formula, symmetry, system, functional, remark, result
a regular Si-O bond near the interface of monoclinic HfO2(001) on amorphous SiO2, -, "0.6 Å into the amorphous SiO2 from interface 1, total charge 0, reaction: Si-O + H2O → Si-OH + H-O", RPBE + transition-state theory with a kT/h prefactor, one path at one site in one model; the bonds that change differ from those named; not checked against measurements, log10 of the zero-point-corrected forward rate per second (at 125 °C) -6.0; log10 of the zero-point-corrected forward rate per second (at 400 °C) 2.0; log10 of the zero-point-corrected reverse rate per second (at 125 °C) -5.7; log10 of the zero-point-corrected reverse rate per second (at 400 °C) 2.1
clean (0001) facet of Ru, -, "reaction Ru(chd)(CO)3 → Ru(chd)(CO)2* + CO* (Ru(chd)(CO)3 = tricarbonyl(1,3-cyclohexadiene)ruthenium) at a full inhibitor layer of trimethoxy(propyl)silane (bound by Si(nPr)(OMe)3 → SiC6H15O3* + ½ H2; 1.9 per nm²), 1.57 nm² periodic slab, gas held at 10 Pa", transition-state theory on r2SCAN+rVV10, "not checked against measurements; from a constrained structure, not a true saddle; the inhibitors move aside, over an unknown barrier; the rate leaves out the wait in a deeper state, so may be far too fast; the top may be a constrained point on the way into the layer; with estimated vibrations", Arrhenius activation energy of the reaction from the adsorbed state (250 °C) 1.32 eV; log10 of the prefactor of the reaction from the adsorbed state in s⁻¹ (250 °C) 12.1; log10 of the rate constant of the reaction from the adsorbed state in s⁻¹ (250 °C) -0.6; log10 of the reverse rate constant in s⁻¹ (250 °C) -17.7; log10 of the reaction probability per collision (250 °C) -13.0
gas-phase reaction Hf(NH2)2(NMe2)2 → Hf(NH2)2(NMe2) + NMe2, -, -, a collision-limit estimate on ωB97M(2)//PBE0-D3(BJ), not checked against measurements, log10 of an upper bound on the high-pressure rate constant in s⁻¹ (200 °C) -24.0; log10 of an upper bound on the high-pressure rate constant in s⁻¹ (300 °C) -16.4; log10 of an upper bound on the high-pressure rate constant in s⁻¹ (400 °C) -11.2
"aqueous conversion of [RuO(O2)(OH)3]⁻ (trigonal bipyramidal, triplet, ligand bound by 1 O) to [RuO2(HO2)(OH)2]⁻ (trigonal bipyramidal, singlet, ligand bound by 1 O, protonated at O)", -, "balanced by liquid water; ligand, in any protonation state: peroxide", PBE0-D3(BJ)/SMD//B3LYP-D4 with no outer waters, "not checked against measurements; a ligand is largely a radical, so the oxidation state is only formal", standard Gibbs energy change at 25 °C 32.8 kJ/mol
the reaction Mo((CH3)3CNH)(NH2)* + H* → Mo(NH2)* + (CH3)3CNH2* on Mo/N-terminated β-Mo2N(001), -, -, harmonic transition-state theory on RPBE//rev-vdW-DF2, "only an estimate, as no saddle converged", "log10 of the backward rate constant in s⁻¹ (300 °C, per site at unit coverages) 7.0"
a-SiO2 (4.1 OH/nm²), -, "etch step (*O)SiF3 + MeOH(g) → *OH + SiF3(OCH3)(g) (MeOH breaking the last Si-O back bond; once the site has reacted with 2 HF), at the silicon atom originally bound to fluorine at 1.56, 1.57 and 1.57 Å and to oxygen at 1.60 Å, with the 1.60 Å bond being cleaved, 1.45 nm² slab model", transition-state theory on rev-vdW-DF2//r2SCAN+rVV10, "r2SCAN+rVV10 missed its lab check on barriers; one patch of a glass that a learned potential made; one site of one small amorphous model; the surface is metastable, as it has a lower form", "log10 of the rate of crossing the barrier in s⁻¹ (from the gas at 1 Torr, per free site, 25 °C) -5.8; log10 of the rate of crossing the barrier in s⁻¹ (from the gas at 1 Torr, per free site, 250 °C) -2.9; log10 of the rate of crossing the barrier in s⁻¹ (from the gas at 1 Torr, per free site, 600 °C) -1.1; log10 of the rate constant of crossing the barrier in s⁻¹ (from the adsorbed state, 25 °C) -3.6; log10 of the rate constant of crossing the barrier in s⁻¹ (from the adsorbed state, 250 °C) 3.8; log10 of the rate constant of crossing the barrier in s⁻¹ (from the adsorbed state, 600 °C) 7.8"
amorphous InGaZnO4 generated with a cooling rate of 270 K/ps, -, "Zn atom (bonded to 5 O; 2.87 Å from the defect) at an O vacancy holding two H (charge 0; as two H on metals; the missing O was bonded to 2 Ga and 1 Zn; nearest metals Zn at 1.8 Å, Ga at 2.0 Å, Ga at 2.2 Å, In at 3.6 Å and Zn at 3.7 Å)", r²SCAN, such values missed their lab check; a learned potential made the glass; includes a lasting rearrangement of the glass, quadrupole coupling C_Q of ⁶⁷Zn 15.5 MHz; field-gradient asymmetry η 0.52
gas-phase dissociation Si(iPr)F3⁺ → SiF3⁺ + iPr, -, -, ωB97M-V//ωB97X-D3(BJ), not checked against measurements, dissociation energy at 0 K 2.83 eV
clean (110) facet of Mo, -, "bis(ethylbenzene)molybdenum adsorbed on a full inhibitor layer of aniline (bound by aniline → C6H6N* + ½ H2; 2.6 per nm²), less one molecule per cell,, 1.54 nm² periodic slab model", transition-state theory on optB88-vdW//r2SCAN+rVV10, not checked against measurements; a structure isn't fully relaxed; with estimated vibrations, Arrhenius activation energy of molecular desorption (250 °C) 1.54 eV; log10 of the rate constant of molecular desorption in s⁻¹ (150 °C) 0.6; log10 of the rate constant of molecular desorption in s⁻¹ (250 °C) 4.2; log10 of the rate constant of molecular desorption in s⁻¹ (350 °C) 6.6
"Si0.5Ge0.5(100)-(2×1), with one H on each dimer atom", -, "C atom (in CH3; bonded to 3 H, and to Si of the surface; one of 2 alike) of reacted InMe3 (split into CH3In (on Ge) and 2 × CH3 (on Si)), coverage 0.82 per nm²", PBEsol ΔSCF on r2SCAN+rVV10 geometries, not checked against measurements; one random arrangement of the alloy; other products may be lower, core-level C 1s binding-energy shift (relative to C bonded to 3 H and In in gaseous InMe3) -0.46 eV
TaSi2, P6222, -, r2SCAN + defect scattering theory, not checked against measurements; this defect holds the excess only below a site fraction of about 4e-10 at 400 °C, "residual resistivity per at.% of excess Ta (dilute limit, with Si vacancy as the compensating defect) 139 μΩ cm"
zincblende ZnS, F-43m, "nearest-neighbor v_Zn–v_Zn pair, ground-state configuration in each charge state", HSE06, the pair may not be bound; not checked against measurements, transition level above valence band (-2/-3) 2.14 eV
ligand-exchange pathway from TiF4 + Al(CH3)3 to Ti(CH3)F3 + Al(CH3)2F in the gas phase, -, -, transition-state theory with Eckart tunneling on CCSD(T)//ωB97X-D3(BJ), "not checked against measurements; overstated, as the saddle lies below the reactants; its basis overbinds saddles with such heavy atoms, so the barrier is probably too low", "log10 of the rate constant in cm³ molecule⁻¹ s⁻¹ (100 °C, high-pressure limit) -9.5; log10 of the rate constant in cm³ molecule⁻¹ s⁻¹ (200 °C, high-pressure limit) -9.5; log10 of the rate constant in cm³ molecule⁻¹ s⁻¹ (300 °C, high-pressure limit) -9.7; log10 of the rate constant in cm³ molecule⁻¹ s⁻¹ (400 °C, high-pressure limit) -10.1"
gas-phase dissociative ionization e⁻ + ReO3Me → ReO3⁺ + CH3 + 2 e⁻, -, -, CCSD(T)//ωB97X-D3(BJ), not checked against measurements, thermochemical threshold energy at 0 K 13.83 eV
the (11-22)[1-100] symmetric tilt grain boundary in hcp Os, -, -, LAK + Landauer transport, the same calculation in r2SCAN missed its lab check, specific resistance 0.569 fΩ m²; mean electron reflection probability 43.3 %; Landauer conductance per area 0.7611 ×10¹⁵ S/m²
amorphous GaZnO_x (Ga/Zn = 2/1), -, "Ga atom (bonded to 4 O at 1.81 to 1.89 Å), defect-free, melt-quenched sample 2", r²SCAN, such values missed their lab check; a learned potential made the glass, quadrupole coupling C_Q of ⁷¹Ga 15.6 MHz; field-gradient asymmetry η 0.25
β-Si3N4, -, "point defect C_Si, defect charge -2, C in a relaxed off-site position, scattering by free carriers excluded, 1e20 defects per cm³, mean over crystal directions", HSE06 (partly with r2SCAN force constants) + T-matrix and Boltzmann transport, the same calculation in r2SCAN missed its lab check on dopants that give free carriers; the defect's scattering is probably a little low; this method makes the pure crystal's conductivity far too high, lattice thermal conductivity at 300 K (with only the defect's force-constant change) 110 W/(m K)
rutile TiO2 with 2 Al for Ti and 1 O vacancy in 8 formula units, -, "lowest arrangement found, (101) film strained 50% of the way to the lattice of IrO2, space group P1, the ideal rutile cell's axes, single domain at 0 K and fixed strain", LDA, the same calculation in r2SCAN+rVV10 missed its lab check; undoped rutile TiO2 comes out much too soft, "permittivity between fields of ±1 MV/cm (normal to the film) 58.7; polarization induced by 1 MV/cm (normal to the film, in the stiffer sense) 5.03 μC/cm²; energy density stored at 1 MV/cm (normal to the film, in the stiffer sense) 2.47 J/cm³"
the first transition state in the aqueous cleavage of the Si-O bond of SiH2(OSiH3)-OSiH3 (a cluster model of hydrogen silsesquioxane) by HF, -, "3 further explicit waters, etchant at 1 mol/L, associative path; at this point: Si-F forms and 2 H transfers", ωB97M-V/SMD//B3LYP-D4, -, Si-O Wiberg bond order (bond to the leaving group) 0.64; intrinsic atomic orbital charge on the central Si 1.36 e; intrinsic atomic orbital charge on the leaving O -1.00 e; Si-F Wiberg bond order (forming bond) 0.34
F on O's site in amorphous In-Ga oxide (In:Ga = 1:2), -, "at an O site originally bonded to Ga at 1.86 Å, Ga at 1.87 Å, Ga at 2.06 Å, Fermi level at the conduction band minimum, against ½F2 and ½O2", HSE06 (relaxed in HSE06), a learned potential made the glass; not checked against measurements; one site in one model, formation energy (charge +1) -0.67 eV
Si, -, "nearest-neighbor C_Si–v_Si pair, charge +1, spin 1/2, about C3v symmetry, nucleus: Si with 4 Si at 2.35 to 2.36 Å, 6.16 Å from the atom with the most spin, mean of 3 alike", r2SCAN on HSE06 geometries, sensitive to the k-mesh; the isotropic part lacks core polarization, isotropic ²⁹Si hyperfine coupling a -3.50 MHz; axial ²⁹Si hyperfine coupling b (A∥ = a + 2b) -1.27 MHz
"HfO2(001) (monoclinic, hydroxylated, bridging OH at 7.6 nm⁻²)", -, surface Hf atom (bonded to 6 O; 1.2 Å below the surface's top heavy atom; one of 4 alike), r2SCAN ΔSCF on r2SCAN+rVV10 geometries, "its lab check passed, but had no case like this; less sure for a transition metal in a compound", core-level Hf 4f7/2 binding-energy shift (relative to the substrate's own line) -0.01 eV; initial-state part of the Hf 4f7/2 shift (relative to the substrate's own line) -0.28 eV; final-state (screening) part of the Hf 4f7/2 shift (relative to the substrate's own line) 0.27 eV
amorphous InGaO_x (In/Ga = 3/1), -, "In atom (bonded to 5 O; 3.52 Å from the defect) at an O vacancy (charge 0; the missing O was bonded to 1 In and 2 Ga; nearest metals Ga at 2.0 Å, In at 2.0 Å, Ga at 2.7 Å, Ga at 3.2 Å and In at 3.5 Å)", LAK on r2SCAN geometries, "such values missed their lab check, which had only other elements; a learned potential made the glass", quadrupole coupling C_Q of ¹¹⁵In -191 MHz
gaseous C2H5, -, name: ethyl radical, CCSD(T)//ωB97X-D3(BJ), not checked against measurements; more diffuse functions might bind the anion more; the ion is at best metastable, anion vertical detachment energy 0.16 eV